Simulation summary

La2Ir3NiP4 (lanthanum iridium nickel phosphide) (No. 115) | r2SCAN | volume 16.9 Å³ per atom
ScCo2AlGa (Cmmm), 1 + 1 superlattice | PET-OMat-S (machine-learned potential) | volume 15.3 Å³ per atom